| Crystal | Space group | Case | Theory | Remark | Result |
|---|---|---|---|---|---|
| In-Zn-O in the amorphous phase (In:Zn at. ratio 1:1) | - | O atom (bonded to 3 In and 1 Zn; 2.71 Å from the defect) at an O vacancy holding one H (charge +1; as H on metal; the missing O was bonded to 3 In and 1 Zn; nearest metals In at 2.0 Å, In at 2.3 Å, In at 2.5 Å, Zn at 2.6 Å and Zn at 2.6 Å) | HSE06 on r2SCAN geometries | such values missed their lab check; a learned potential made the glass | C_Q (e²qQ/h) of ¹⁷O 3.31 MHz |
| electron-impact fragmentation of CFCl2Br gas into the cation CFCl2⁺ and the atomic anion Br⁻ | - | - | r2SCAN-D4//ωB97X-D3(BJ) | not checked against measurements | thermodynamic energy threshold E_thr at 0 K 7.29 eV |
| reactant-side complex (gas-phase protolysis, AlF3 + HCl → AlClF2 + HF) | - | singlet state | ωB97X-D3(BJ) | - | H–F distance (bond formed in the reaction) 2.52 Å; bond order (Mayer) of the H–F bond formed on going from reactants to products 0.00 |
| second transition state in the aqueous oxidation of the Si-H bond of SiH(GeH3)F-H (a cluster model of SiGe) by HO2⁻ | - | 3 further explicit waters, etchant at 1 mol/L, multistep oxidation; at this point: H-O forms, Si-H breaks, O-O breaks and H transfer | B3LYP-D4/C-PCM | - | r(Si–H_leaving) 1.615 Å; absolute value of the imaginary frequency 691 cm^-1 |
| In-Zn-O in the amorphous phase (In:Zn at. ratio 1:5) | - | hydroxyl's O at interstitial H (charge -1; with two electrons trapped on metals) | HSE06 ΔSCF on r2SCAN geometries | a learned potential made the glass; most sites may ionize in a larger cell; some sites include a lasting rearrangement of the glass; most sites are probably less stable than at charge +1 | 1σ spread of the O 1s core-level binding-energy shift over 8 sites 0.46 eV |
| YAl3N4 | Cm | Ni substituting for Y (Ni_Y), alloy with ordered site occupancies | DD-RSH-CAM | this method missed its lab check | minimum stable charge q_min -1 e |
| InGaZnO4 quenched into the amorphous state at 270 K ps⁻¹ | - | H atom (neighbours Ga at 1.60 Å (which has 3 O), In at 1.98 Å (4 O); nearest O at 2.51 and 2.56 Å) at an O vacancy holding one H (charge -1; as H on metal; the missing O was bonded to 2 In, 1 Ga and 1 Zn; nearest metals Zn at 1.8 Å, In at 1.8 Å, Ga at 1.9 Å, In at 2.7 Å and Ga at 3.3 Å) | HSE06 on r2SCAN geometries | such values missed their lab check, which had only other elements; a learned potential made the glass; it may ionize in a larger cell; metals trap two of the electrons, and in HSE06 such forms are almost never as stable as charge +1; includes a lasting rearrangement of the glass | quadrupolar coupling C_Q(²H) 0.088 MHz; quadrupolar asymmetry 0.12 |
| missing oxygen atom in amorphous In-Ga-Zn oxide with In, Ga and Zn in the atomic ratio 1:1:2 | - | E_F at the CBM, referenced to ½O2 | HISS | a learned potential made the glass; not checked against measurements | standard deviation across samples of the minimum formation energy over all sites, charge +2 0.32 eV; standard deviation across samples of the minimum formation energy over all sites, charge 0 0.15 eV |
| In-Ga-O in the amorphous phase (In:Ga at. ratio 1:2) | - | In atom (bonded to 6 O at 2.13 to 2.28 Å), defect-free, melt-quenched sample 1 | LAK on r2SCAN geometries | such values missed their lab check, which had only other elements; a learned potential made the glass | ¹¹⁵In quadrupolar coupling constant C_Q 98 MHz |
| amorphous SiO2 with 4.1 OH/nm² | - | reaction O-H* + Hf(OiPr)4 → O-Hf(OiPr)3* + iPrOH (Hf(OiPr)4 = tetraisopropoxohafnium) at a full inhibitor layer of (dimethylamino)trimethylsilane (bound by SiMe3(NMe2) + H* → SiC3H9* + C2H7N; 2.8 per nm²), less one molecule per cell,, slab cell with a surface area of 1.45 nm² | HSE06-D3(BJ)//r2SCAN+rVV10 | not checked against measurements; from a constrained structure, not a true saddle; one patch of a glass that a learned potential made; the slab has a lower form | E_TS relative to the separated reactants -0.67 eV; inhibitor-induced shift in transition-state energy (inhibited minus uninhibited surface, each at its best site) 0.68 eV |
| bare NiSi(010), in the setting Pnma, whose b is the shortest axis | - | Ru atom (in O3Ru; bonded to 3 O, and to 3 Si and 2 Ni of the surface) of reacted RuO4 (split into O3Ru (on Ni and Si) and O (on Si)), coverage 0.89 per nm² | r2SCAN+rVV10 | the thin slab distorts; the surface is metastable, as it has a lower form; other products may be lower | minimum Ru–O bond length 1.94 Å; largest bonded Ru–O distance 2.09 Å; distance from Ru to the nearest surface Si atom 2.37 Å; maximum Ru–Si bond distance to the substrate 2.73 Å; distance from Ru to the nearest surface Ni atom 2.71 Å; maximum Ru–Ni bond distance to the substrate 2.79 Å |
| amorphous WO3 with 4.1 OH per nm² (a model of tungsten's native oxide) | - | reaction MoCl5 → MoCl4* + Cl* at a full inhibitor layer of bis(dimethylamino)dimethylsilane (bound by SiMe2(NMe2)2 + 2 H* → SiC4H13N* + C2H7N; 2.0 per nm²), 1.46 nm² cell, gas at 10 Pa | transition-state theory on r2SCAN+rVV10 | not checked against measurements; a product has no bond to the surface, and might desorb; from a constrained structure, not a true saddle; one patch of a glass that a learned potential made; other bonds change too; the product can fall back, so it assumes a further step that takes 1 s; the reference layer relaxed to a lower form; with estimated vibrations | log10 of the net rate per site in s⁻¹ at 250 °C, ignoring competing reactions -3.0; log10 of the net rate per site in s⁻¹ at 400 °C, ignoring competing reactions -5.3; log10 of the net rate per site in s⁻¹ at 550 °C, ignoring competing reactions -6.8 |